Simulation summary

RuGe2 (space group C2/m) was studied in r²SCAN, where its E_form equals -0.2 eV/atom.
HfSi2N4 (space group P-3m1) was studied in r²SCAN, where its E_form equals -1.3 eV/atom.
Within HSE, BaTe3O9 (space group P21/m) is found to have an E_form of -1.3 eV/atom.
Sr7Pt4Ag2Sb6Cl2 (space group R-3m) was studied in r²SCAN+rVV10, where its E_form equals -1.2 eV/atom.
Within r²SCAN, Mn4Pd (space group Immm) is found to have an E_form of -0.2 eV/atom.
Sr3La(BO3)3 (space group R-3) was studied in HSE, where its E_form equals -3.0 eV/atom.
Within r²SCAN, TiTa3Ni12 (space group P4/mmm) is found to have an E_form of -0.4 eV/atom.
Y2CICl (space group P321) was studied in r²SCAN+rVV10, where its E_form equals -1.5 eV/atom.